DFT results

PET-OMat-S (machine-learned potential) gives CaScGa8 (C2/m) a bulk modulus K of 57 GPa.
DFT (PBE) gives orthorhombic GeZrO$_3$ (Amm2) an electron band mass of 0.60 m_e.